First-principles data

- NbNi in P4/mmm, No. 123, (1 1 0) slab, d_slab = 5.7 Å: optB88-vdW (remark: doubtful: it includes the strain energy of another functional's geometry) surface energy 2.3 J/m2
- TiSiC2 in Pmc21, No. 26, (1 1 0) slab, d_slab = 11.4 Å: SCAN ionization potential 4.4 eV
- Y7Rh3 in P63mc: rMS-RPBEl density of states within about 0.4 eV of the Fermi level 1.062 states/eV per atom
- Ti2GaC MAX phase, (11-20) slab, d_slab = 7.6 Å: HSE06 calculated band gap 0.0 eV